Calculated properties

α-aluminum(III) oxide (space group R3̄c, No. 167), Ga_Al–N_O, charge 0, spin 1/2, about C1 symmetry, nucleus: Al with 5 O at 1.86 to 2.00 Å and 1 N at 1.89 Å, 1.89 Å from the atom with the most spin by HSE06 (remark: the isotropic part lacks core polarization) => isotropic ²⁷Al hyperfine coupling a -22.0 MHz, axial ²⁷Al hyperfine coupling b (A∥ = a + 2b) 1.47 MHz
aluminium nitride (AlN), Si_Al–Ti_Al, charge 0, spin 1, about C1 symmetry, nucleus: Al with 4 N at 1.83 to 1.97 Å, 3.14 Å from the atom with the most spin by r2SCAN on HSE06 geometries (remark: the isotropic part lacks core polarization) => isotropic ²⁷Al hyperfine coupling a 8.64 MHz, axial ²⁷Al hyperfine coupling b (A∥ = a + 2b) 0.64 MHz